Simulation summary

formula & space group & case & method & result \\
\hline
tetragonal tungsten digermanide & #139 & - & PBEsol & DOS near E$_F$ (about ±0.2 eV) 0.286 states/eV per atom; average electron speed at the Fermi level 4.589 10⁵ m/s \\
hexagonal barium silicide & #191 & - & PBEsol & DOS near E$_F$ (about ±0.2 eV) 0.582 states/eV per atom; average electron speed at the Fermi level 5.675 10⁵ m/s \\
hexagonal ScCd$_2$ & #191 & - & HSE12s & DOS near E$_F$ (about ±0.2 eV) 0.625 states/eV per atom; average electron speed at the Fermi level 5.994 10⁵ m/s; Hill shear modulus 37.74 GPa; Hill-averaged Young's modulus 94.94 GPa; elastic stiffness constant C$_{11}$ 131.6 GPa; elastic stiffness constant C$_{12}$ 43.53 GPa \\
trigonal TaZrC & #156 & in the unit cell of HfZrC & WC & DOS near E$_F$ (about ±0.2 eV) 1.181 states/eV per atom; average electron speed at the Fermi level 2.296 10⁵ m/s \\